DFT-HSE06 gives the (V_C–As_Si) defect complex in 4H-SiC (at h-C and h-Si lattice sites, total magnetization 0 μB for q = +1 and 1 μB for q = 0) a donor level (1+/0) above E_v of 2.04 eV and a donor level (1+/0) below E_c of 1.10 eV.

HISS gives Cu on Si's site in α-quartz SiO2 in P3221 (net spin 4 μB at charge +1 and 3 μB at charge 0) (remark: the same atoms are lower as another defect; this method missed its lab check) a donor level (1+/0) above E_v of 1.63 eV and a donor level (1+/0) below E_c of 7.35 eV.

r2SCAN with HSE06 band edges predicts that interstitial Fe in zinc-blende BP in F-43m (remark: a lower state may be missing; less sure for a partly filled d or f shell) has a donor level (1+/0) above E_v of 0.48 eV and a donor level (1+/0) below E_c of 1.49 eV.

DFT-HSE06 gives S-substitutional Cl in freestanding ML 2H-MoS2 (remark: such values missed their lab check) a donor level (1+/0) above E_v of 1.38 eV, a donor level (1+/0) below E_c of 0.84 eV, an ε(+1/0) vs. vacuum of -4.99 eV, an acceptor level (0/1-) above E_v of 2.34 eV, an acceptor level (0/1-) below E_c of -0.12 eV and an ε(0/-1) vs. vacuum of -4.04 eV.

DFT-HSE06 gives Cd_Al in α-Al2O3 (ground-state structure at each charge state q) (remark: not checked against measurements) a donor level (1+/0) above E_v of 0.96 eV, a pressure derivative of the (+1/0) level position above the valence-band maximum of 3 meV/GPa and a pressure coefficient of the (+1/0) transition level relative to the conduction band, as depth below the CBM of 49 meV/GPa.

DFT-HSE06 gives B_i in monoclinic HfO2 in P21/c (remark: a lower state may be missing; the host's gap may be too narrow; this method missed its lab check) a transition level (3+/1+) above E_v of 3.88 eV, a transition level (3+/1+) below E_c of 1.81 eV, a transition level (1+/1-) above E_v of 4.87 eV and a transition level (1+/1-) below E_c of 0.82 eV.

DD-RSH-CAM gives B_Li in LiNbO3-type LiTaO3 (remark: a charge may not be stable) a double donor level (2+/1+) above E_v of 5.69 eV, a double donor level (2+/1+) below E_c of 0.94 eV, a donor level (1+/0) above E_v of 5.74 eV and a donor level (1+/0) below E_c of 0.88 eV.

DFT-HSE06 gives Mg_i in diamond cubic Si in Fd-3m (ground-state structure at each charge state q) a double donor level (2+/1+) above E_v of 0.91 eV, a pressure derivative of the (+2/+1) level position above the valence-band maximum of -10 meV/GPa and a pressure coefficient of the (+2/+1) transition level relative to the conduction band, as depth below the CBM of -8 meV/GPa. In experiments on Si (Fd-3m), the defect level below the conduction band is 107.5 meV (for Mg, double donor, interstitial, neutral Mg0).

rev-vdW-DF2 predicts that W adatom on free-standing monolayer 2H-WSe2 (remark: the same atoms are lower as another defect; such values missed their lab check) has a double donor level (2+/1+) above E_v of -0.54 eV, a double donor level (2+/1+) below E_c of 2.14 eV, an ε(+2/+1) vs. vacuum of -5.86 eV, a donor level (1+/0) above E_v of 0.28 eV, a donor level (1+/0) below E_c of 1.32 eV and an ε(+1/0) vs. vacuum of -5.04 eV.

DFT-r2SCAN gives oxygen interstitial defect in a-In-Ga-O, In/Ga = 2/1 (at a site where it relaxes in charge state 0 to a peroxide ion, with O–In bonds of 2.10 and 2.12 Å on one O and 2.27 and 2.33 Å on the other) (remark: a learned potential made the glass; not checked against measurements, and a related check on crystals missed; one site in one model) a transition level (0/2-) above E_v of 0.87 eV.

DD-r2SCAN predicts that Ru on Zr's site in monoclinic ZrO2 in P21/c (net spin 1 μB at charge -3 and 0 μB at charge -4, in a metastable form at charge -4) (remark: one charge is never the lowest (negative U); it has rearranged away from the named sites) has a transition level (3-/4-) above E_v of 5.55 eV and a transition level (3-/4-) below E_c of 0.46 eV.

HSE06 + a hydrogenic model with r2SCAN's band mass predicts that Ni_Ta in orthorhombic Ta3N5 (site 8f (6 × N, mean bond length 2.09 Å)) (remark: less sure for a partly filled d or f shell; this method missed its lab check) has an acceptor level (0/1-) above E_v of 0.00 eV and an acceptor level (0/1-) below E_c of 2.27 eV.